According to PBEsol ΔSCF on r²SCAN+rVV10 geometries, a surface O atom (bonded to H and Si, and to Ga of the adsorbate; level with the adsorbate-free surface's top heavy atom) beside the adsorbed product of the step Ga-O-H* + HfCl4 → Ga-O-HfCl3* + HCl (earlier: GaMe3 binds at O-H and loses Me as CH4, then H2O replaces the grafted group's Me with OH, releasing CH4 (twice)) on low-cristobalite SiO2 (101) facet terminated by single silanols at 4.9/nm² (at a coverage of 0.61/nm²) (remark: its lab check passed, but had no case like this; the product may have lower forms) has an O 1s BE (vs. E_vac of the adsorbate-free surface, one-point calibration to experiment) of 539.81 eV and an O 1s BE shift from the substrate signal of 1.87 eV. At the DD-r²SCAN level, a defect pair of a Zn-on-Ga antisite defect and substitutional Li on the Zn site (Zn_{Ga}–Li_{Zn}) in indium gallium zinc oxide InGaZnO4 in P2/m (cation-ordered supercell, global-minimum configuration found per charge state) (remark: the supercell may bias an open shell's anisotropy; not checked against measurements) shows a lowest principal elastic dipole moment at charge -1 and EF = Ev (positive sign: defect expands the lattice) of 0.2 eV, an elastic dipole tensor, middle principal component, q = -1, EF at VBM, positive if the defect expands the lattice of 2.4 eV and a P1 in the -1 charge state for EF = Ev (elastic dipole principal values ordered P1 ≥ P2 ≥ P3, positive for dilatation of the crystal) of 2.9 eV.